Computed values

With r2SCAN+rVV10, we obtain for As2CdSr2 [Cmc21, no. 36] a bulk elastic modulus of 45 GPa. Calculations on GaGeSr [P63/mmc, no. 194] with DFT (r2SCAN) yield a calculated energy gap of 0.0 eV.